When tetragonal K2LiInCl6 (space group #123) is calculated with PBEsol, the Hill shear modulus is 7.95 GPa, the Young's modulus (Voigt–Reuss–Hill average) is 21.37 GPa, the elastic constant C11 is 62.59 GPa, the elastic constant C12 is 13.23 GPa and the elastic constant C13 is 10.31 GPa. When tetragonal Sn2Si3Ge5 (space group #119) (under biaxial strain of +2.4% in the (001) plane, other dimensions fixed) is calculated with PBEsol, the computed band gap is 0.00 eV. We ran PBE on a two-dimensional crystal of bismuth selenide and found that its computed band gap is 0.88 eV. We ran PBE on NiCu (space group I41/amd) (+1.5% biaxial strain in the (001) plane) and found that its a is 3.628 Å, its lattice parameter c is 6.931 Å, its crystallographic density Dx is 8.897 g/cm3, its nearest-neighbor distance averaged over all atoms is 2.509 Å, its shortest Ni–neighbor distance in the first coordination shell is 2.509 Å and its distance from nickel to the furthest atom in its first coordination sphere is 2.566 Å.